{"formula": "Hf2Pt2GaBi", "sg": "I-42d", "xc": "PBEsol", "formation energy [eV/atom]": -0.81}
{"formula": "Sc2Zn3Si", "sg": "Fmmm", "xc": "PET-MAD-S 1.6 (machine-learned potential)", "formation energy [eV/atom]": -0.53}